When ScSbO4 (C2/m) is calculated with GGA-PBEsol, the cell volume per atom is 13.7 A^3/atom.
When LaIrAs (I4_1md) (-1% biaxial strain in the (100) plane) is calculated with r²SCAN, the DOS near E_F (about ±0.2 eV) is 0.555 states/eV per atom, the elastic strain energy is 2.475 meV atom⁻¹ and the mean biaxial stress (tension positive) is -1.770 GPa.
When KYIn2Br6 (R3) is calculated with HSE (remark: doubtful), the electron band mass is 1.09 m_0.
We ran r²SCAN on InAl3PSb3 (R3m) (-2% uniaxial strain along [11-20]) (remark: without LO-TO splitting) and found that its highest Γ-point phonon frequency is 424 cm^-1.
When Fe3Ni3SbAs2 (P-62m) is calculated with GGA-PBEsol (remark: not the ground state), the net magnetic moment μ is 0.73 Bohr magnetons per atom.
When LaLu3N2Se2F2 (Cm) is calculated with DD-r2SCANH+SOC, the computed minimum direct energy gap is 3.264 eV.
When Sc4Y3N7 (Immm) is calculated with PET-OMat-S+D3(BJ) (machine-learned potential), the lowest ω_opt(Γ) (< 0 if imaginary) is 111.5 cm^-1, the orientation-averaged phonon thermal conductivity at 300 K is 9.923 W/(m K) and the directionally averaged lattice thermal conductivity at 300 K without isotope scattering is 9.925 W/(m K).
When Si2STeSe2 (Cm) is calculated with AFQMC, the cohesive energy (E_coh) is 3.797 eV/atom.
We ran SevenNet-l3i5 (machine-learned potential) on ThOsH6 (R-3m) (at 2 GPa) and found that its cell volume per atom is 8.8 A^3/atom.
We ran GGA-PBEsol on Rh4As4Se3S (R3) and found that its ε_s is 25.5.
We ran mBEEF on ordered Cd0.5Hg0.5S0.25Se0.25Te0.5 (Amm2) and found that its formation energy from the elements is -0.40 eV/atom.
We ran r²SCAN on AgZnSH (R-3m) (remark: without LO-TO splitting) and found that its highest Γ-point phonon frequency is 1494 cm^-1.